Computed values

| compound | space group | system | functional | result | experiment |
|---|---|---|---|---|---|
| Pt3Ni4 | Immm | (010) surface, 7.1 Å film | MEAM (force field) | surface energy 2.00 J/m² | - |
| RhSn2 | #140 | (101) surface, d_slab = 6.4 Å | HISS | theoretical band gap 0.00 eV | bulk RhSn2 (C16, I4/mcm): band gap = 0 eV (a metal, no gap) |
| TaSnSe4 | C2/m | sheet, 1 layer | HSE06+D3(BJ) | theoretical band gap 0.00 eV | - |
| Fe2Ni7 | #189 | Zn-for-Fe substitution (Zn_Fe), sublattice concentration 1/6 | PBEsol | density of states within about 0.4 eV of the Fermi level 1.121 states/eV per atom; spin polarisation near the Fermi level -46.67 %; net spin moment of the cell 24.94 μB; largest spin moment on one atom 2.655 μB | - |